Simulation summary

FeCsF₄ (P4/mmm, No. 123)
functional: r2SCAN linear response, Monte Carlo
Néel temperature from linear-response theory: 260 K
experiment: FeCsF4 (α): Néel temperature 160 K (magnetic susceptibility)

VAuF₇ (P1, No. 1)
functional: r2SCAN linear response, Monte Carlo
Néel temperature from linear-response theory: 56 K

CoOF (Pmn2₁, No. 31), transition: Néel
functional: r2SCAN linear response, Monte Carlo
Néel temperature from linear-response theory: 744 K

V₂OTe₂ (I4/mmm, No. 139)
functional: r2SCAN linear response, Monte Carlo
Néel temperature from linear-response theory: 530 K

Tc₂Ba₃O₇ (I4/mmm, No. 139)
functional: r2SCAN linear response, Monte Carlo
Néel temperature from linear-response theory: 567 K

RbCoF3 (Pm-3m), transition: Néel
functional: PBE+U linear response, Monte Carlo
Néel temperature from linear-response theory: 113 K
experiment: Néel temperature 101 K

NiO (P6₃/mmc, No. 194), transition: Néel
functional: r2SCAN linear response, Monte Carlo
Néel temperature from linear-response theory: 456 K
experiment: NiO (phase not stated): Néel temperature 523 K (bulk, approximate)

InMn₂CuTe₄ (I4̄2m, No. 121)
functional: r2SCAN linear response, Monte Carlo
Néel temperature from linear-response theory: 139 K

AcMoO3 (R-3c)
functional: r2SCAN linear response, Monte Carlo
Néel temperature from linear-response theory: 693 K

Rb2NiF4 (I4/mmm), transition: Néel
functional: PBE+U linear response, Monte Carlo
Néel temperature from linear-response theory: 73 K
experiment: Néel temperature 91 K

FeZnCsTe₃ (Pmm2, No. 25)
functional: r2SCAN linear response, Monte Carlo
Néel temperature from linear-response theory: 457 K

CuMnP (P4/nmm, No. 129)
functional: r2SCAN linear response, Monte Carlo
Néel temperature from linear-response theory: 936 K